DFT results

C₄Hf₂SiTi (P3m1), at p = 4 GPa / hybrid DFT (HSE06) / theoretical energy band gap: 1.56 eV
PbWF6 (R-3) / DFT (PBEsol) / ρ_calc: 5.883 g/cm3 / average nearest-neighbor distance: 2.021 Å / ⟨d_NN⟩ (W site, 6-fold coordination): 1.956 Å
NPdV₃ (Pm3̄m) / PET-OMAD-S (machine-learned potential) / B_0: 232 GPa
Hg₃MgSe₄ (I4̄2m) / DFT (PBEsol) / formation enthalpy: -0.45 eV atom⁻¹
GeNaSb (P6₃mc) / r²SCAN-L / theoretical direct band gap: 0.634 eV
AlCo₂Ni (P4/mmm), uniaxially strained by -3% along [110], zero transverse strain / mBEEF / magnetization M: 0.74 μ_B/atom
I₆Pb₂Sn (R3̄m) / r²SCAN+rVV10 / electron effective mass m*: 0.38 mₑ
Ge₂HfTa₂Ti (P4mm) / mBEEF / cell volume per atom: 17.1 Å³ per atom
MoSiTa (Ima2) / TPSS / theoretical energy band gap: 0.00 eV
BaZn2Ge2 (Fmmm) / HSE12s / near-Fermi-level density of states (DOS, window half-width ≈ 0.2 eV): 0.165 states/eV per atom
Ba₃GeO₅ (P4̄3m) / r²SCAN+D3(BJ) / ε_∞ (isotropic average): 3.427 / direction-averaged n(0): 1.851 / extraordinary minus ordinary refractive index: 0.000 [lab value: Ba3GeO5 (tetragonal): refractive index 1.91 (at 589 nm, greatest principal value)]
Ag2BiAsO6 (C2) / SevenNet-0 (machine-learned potential) (remark: doubtful: the cell and its end members may not have kept one structure) / alloy formation enthalpy from the C2/m parent compounds AgAsO₃ and AgBiO₃: 19.07 meV/atom
Se₃TeW₂ (P3m1), -3% isotropic strain within the (0001) plane / M06-SX / theoretical energy band gap: 1.57 eV
As₂Pt (Pa3̄) / DFT (PBEsol) / unit-cell parameter a: 5.983 Å / ρ_calc: 10.70 g/cm3 / average nearest-neighbor distance: 2.450 Å [lab value: a = 5.95 Å (C2 (pyrite type), diffraction), density 10.58 g/cm³ (pyrite)]
GeSbZn (P3̄m1) / DFT-LDA / cell volume per atom: 25.3 Å³ per atom
CdHg2ZnS3Se (Pm) / MACE-MPA-0 (machine-learned potential) / B_0: 49 GPa
MgY2Rh2 (Immm), at 1.5 GPa / hybrid DFT (HSE06) / wavenumber of the lowest-lying optical phonon at the Brillouin zone centre (negative if imaginary): 99.72 cm^-1
Al₂Ba₃In₃Pt₃Zn (Cm) / PET-OMat-S (machine-learned potential) / formation enthalpy: -0.60 eV atom⁻¹
SeTe₂ (R3m), at p = 0.5 GPa / rev-vdW-DF2 (remark: without LO-TO splitting) / highest phonon wavenumber at q = 0 (without LO–TO splitting): 195 cm^-1
As₂CsK₂RbZn (R3m) / DFT (r2SCAN) (remark: without LO-TO splitting) / highest phonon wavenumber at q = 0 (without LO–TO splitting): 330 cm^-1
Cd₂HgSe₄Zn (I4̄) / DFT (PBEsol) / S-wave velocity of the polycrystalline material: 1.681 km/s / elastic Debye temperature θ_D: 188.4 K
AlInN₄Sc₂ (C2/m) / optB88-vdW (remark: doubtful) / electron effective mass m*: 0.63 mₑ
AsBaO₆SrY (F4̄3m) / DFT (PBEsol) (remark: without LO-TO splitting) / highest phonon wavenumber at q = 0 (without LO–TO splitting): 764 cm^-1
F₄MgTl₂ (I4/mmm) / PET-MAD-S 1.6 (machine-learned potential) / cell volume per atom: 16.2 Å³ per atom
ZrGeO4 (Cmmm), +1.6% biaxial strain in the (010) plane, other dimensions held / hybrid DFT (HSE06) / theoretical energy band gap: 2.90 eV
HgSTeZn (I2₁2₁2₁) / DFT (r2SCAN) (remark: without LO-TO splitting) / highest phonon wavenumber at q = 0 (without LO–TO splitting): 290 cm^-1
KRhSe₂ (R3m) / hybrid DFT (HSE06) / theoretical direct band gap: 1.987 eV
MoNb₂Ta (C2/m) / rVV10 / near-Fermi-level density of states (DOS, window half-width ≈ 0.2 eV): 1.224 states/eV per atom / mean carrier speed at the Fermi energy: 4.990 10⁵ m/s
Nb2Ru (I4/mcm) / HISS / near-Fermi-level density of states (DOS, window half-width ≈ 0.2 eV): 0.614 states/eV per atom
Al₃MnNi₂ (P4/mmm) / AM05 / near-Fermi-level density of states (DOS, window half-width ≈ 0.2 eV): 0.467 states/eV per atom / spin polarization near E_F: -18.03 % / largest atomic spin magnetic moment: 2.064 μB
SrFeCoP2 (I-4m2) / hybrid DFT (HSE06) / formation enthalpy: -0.53 eV atom⁻¹
Ba₂ClInO₃ (P4/nmm) / vdW-DF-C09 / formation enthalpy: -2.62 eV atom⁻¹